DFT results

rev-vdW-DF2 run on SrCuGaN (strontium copper gallium nitride) in P4/nmm, (100) facet, film thickness 7.5 Å (remark: doubtful: it includes the strain energy of another functional's geometry) finished: surface energy = 1.08 J/m2
DFT (PBEsol) run on LaSbP2 in Cm, (010) facet, film thickness 4.0 Å (remark: doubtful: the cells may differ in a second way, such as a distortion that only some of them made, so their differences needn't come from the stated change) finished: theoretical smallest direct gap = 0.479 eV
HSE06 hybrid DFT run on Co2Ge (cobalt germanide) in Pnma finished: theoretical band gap = 0.00 eV; vs measured: Co2Ge (hexagonal, P63/mmc): band gap = 0 eV (metallic, no gap)
r²SCAN+rVV10 run on intermetallic Sr2NiCu in R3m, (11-20) facet, film thickness 4.2 Å finished: density of states within about 0.2 eV of the Fermi level = 0.753 states/eV per atom
r2SCAN meta-GGA run on RhBiS2 (rhodium bismuth sulfide) in R-3m, Se_S center, substitution level 1/14 finished: substitution energy = 0.28 eV
HSE06 hybrid DFT run on intermetallic Sr3NiAg in C2/m finished: theoretical band gap = 0.00 eV
SOGGA11 run on Hf5TiN6 (hafnium titanium nitride) in R32, Pb_Hf center (site 1 of 2), substitution level 1/20 finished: density of states within about 0.4 eV of the Fermi level = 0.282 states/eV per atom
DFT-LDA run on intermetallic CoPt2Ni3 in Cm finished: net magnetic moment = 0.75 μB/atom
MACE-MPA-0 (machine-learned potential) run on In3P2As in Pmn2_1 finished: lowest optical phonon at the zone centre (negative if imaginary) = 42.86 cm⁻¹
HSE06 hybrid DFT run on intermetallic LaRhPdGa2 in P4/nmm, (100) facet, film thickness 6.5 Å finished: theoretical band gap = 0.00 eV
HSE06 hybrid DFT run on intermetallic Mg5InY8Ga2 in P4/mmm, intermediate pair configuration finished: density of states within about 0.4 eV of the Fermi level = 0.608 states/eV per atom
rev-vdW-DF2 run on intermetallic PtAgCu2 in P4/mmm (remark: doubtful: it includes the strain energy of another functional's geometry) finished: formation energy = -0.04 eV/atom